{"formula": "La2Y4Sn3O2", "sg": "I4/mmm", "case": "neutral Y-on-Sn antisite (9-fold site), 33-atom cell, from the pure elements", "xc": "r2SCAN+D3(BJ)-ATM", "E_f [eV]": 3.94}
{"formula": "intermetallic Sr2Ag3In6", "sg": "P31m", "case": "point defect V_Sr⁰, 33-site supercell, all Δμ = 0 relative to the elemental phases", "xc": "PBEsol", "E_f [eV]": 2.85}
{"formula": "CaSc2SiN4", "sg": "Cmcm", "case": "neutral N vacancy (next to 4 Sc), 48-atom cell, from the pure elements", "xc": "BEEF-vdW", "remark": "doubtful: it includes the strain energy of another functional's geometry", "E_f [eV]": 3.89}
{"formula": "Pt2SSe3", "case": "neutral S vacancy (site 1 of 2) in a sheet, 36-atom cell, from the pure elements", "xc": "WC", "remark": "doubtful: it includes the strain energy of another functional's geometry", "E_f [eV]": 2.24}
{"formula": "La2Ni4P3", "sg": "I-4m2", "case": "neutral La vacancy, 36-atom cell, from the pure elements", "xc": "HSE06", "remark": "doubtful: it includes the strain energy of another functional's geometry", "E_f [eV]": 5.00}
{"formula": "intermetallic Ca3Cu4", "sg": "R-3", "case": "point defect N_i⁰, 28-atom simulation cell, Cu-rich chemical potentials", "xc": "HSE06", "remark": "doubtful: it includes the strain energy of another functional's geometry", "E_f [eV]": -0.13}
{"formula": "magnesium zinc tin oxide Mg3ZnSn2O8", "sg": "Imm2", "case": "point defect V_O⁰ (next to 1 Mg, 2 Sn and 1 Zn), 28-site supercell, all Δμ = 0 relative to the elemental phases", "xc": "LDA", "remark": "doubtful: it includes the strain energy of another functional's geometry", "E_f [eV]": 4.76}
{"formula": "GaAl6P3As4", "sg": "P-1", "case": "neutral Ga-on-Al antisite (next to 1 As and 5 P), 28-atom cell, from the pure elements", "xc": "PBEsol", "E_f [eV]": 0.57}